Simulation summary

Crystal	Case	Theory	Remark	Result
O diffusion along the Σ27 (115)[1-10] symmetric tilt grain boundary in fcc Cu	-	RPBE	the same calculation in r2SCAN missed its lab check	substitutional O energy relative to the most stable O site there 0.42 eV; E(O_i) − E(most stable O state there) 0.00 eV
gas-phase conversion of Zr(N(CH3)2)4 to Zr(N(CH3)2)3(SiH3) by Si2H6 with elimination of SiH3N(CH3)2	-	ωB97X-D3(BJ)	-	activation entropy ΔS‡ at 298 K and 1 bar for the singlet pathway from isolated reactants -224.2 J/(mol K); ΔE_ZPE (singlet TS minus separated reactants) 17.4 kJ/mol
hafnon (HfSiO4)	Sr(Hf) defect	r2SCAN with HSE06 band edges + a polaron self-interaction correction	a charge may not be stable; such peaks were too low in GaN	emission maximum assuming radiative electron capture by a center of charge -1 4.70 eV
AlCl2(iPr-amd) adsorbed on Al-terminated NiAl(100)	iPr-amd: N,N'-diisopropylacetamidinate	r2SCAN+rVV10//rev-vdW-DF2	the same calculation in rev-vdW-DF2 missed its lab check on binding energies	Gibbs free energy change on adsorption (harmonic) at 200 °C and 10 Pa -1.24 eV; Gibbs free energy change on adsorption (harmonic) at 300 °C and 10 Pa -0.90 eV; Gibbs free energy change on adsorption (harmonic) at 400 °C and 10 Pa -0.56 eV
cubic ZnS	Ge(Zn) defect	DD-RSH-CAM	a charge may not be stable	E_ZPL (hole capture, initial charge +1) 2.18 eV; reorganization energy for hole capture by the q = +1 defect 0.81 eV; mean phonon energy ħω for hole capture at q = +1 37 meV; lower bound on the HR factor for hole capture at charge +1 22.1; classical activation barrier to radiationless hole capture at a centre of charge +1 0.58 eV; free-to-bound emission peak (radiative hole capture, initial q = +1) 1.37 eV
diamond cubic Si	C(Si)–N(i) center, μ_tot(q = 0) = 1 μB, μ_tot(q = -1) = 0 μB	HISS	-	total mass-weighted distortion ΔQ (0/-1) 1.26 amu^½ Å; largest single-atom relaxation between charge states 0 and -1 0.19 Å
transition state in the aqueous oxidation of the Ge-H bond of GeH(SiH3)2-H (a cluster model of SiGe) by HO2⁻	3 further explicit waters, etchant at 1 mol/L, one-step oxidation; at this point: Ge-O forms, H-O forms, Ge-H breaks, O-O breaks and H transfer	ωB97M-V/SMD//B3LYP-D4	probably too high, as this functional overestimates saddles with a long O-O bond	bond order (Wiberg) of the Ge–H linkage to the departing fragment 0.63; net atomic charge of the germanium centre from intrinsic atomic orbitals 0.06 e; intrinsic atomic orbital (IAO) charge of the departing hydrogen 0.09 e; Wiberg bond index of the forming Ge–O bond 0.18
(OH + H)/Ge(100)-(2×1) (one pair per dimer, all OH on one side of the row)	surface O atom (bonded to Ge, and to Si of the adsorbate; 0.1 Å above the adsorbate-free surface's top heavy atom) beside the adsorbed product of the step O-H* + SiH(NMe2)3 → O-SiH(NMe2)2* + HNMe2, coverage = 0.78/nm2	r2SCAN on r2SCAN+rVV10 geometries	the product may have lower forms	ground-state partial charge on O from Bader analysis -1.45 e; QTAIM charge of O in the presence of the core hole, including the hole's charge -0.86 e